First-principles data

## HfCp(NMe2)3 adsorbed on amorphous SiO2 with 2.1 OSiMe3 and 2.1 OH per nm², coverage 0.69 per nm², intact
r2SCAN+rVV10 results
remark: not checked against measurements; one small patch, and a learned potential made the glass; the surface is metastable, as it has a lower form
binding energy to the surface (negative if bound): -0.81 eV